C14H12O8S4 (P-1), -1% biaxial strain in the (001) plane by r2SCAN+D3(BJ) (remark: doubtful) -> me* 3.28 m_e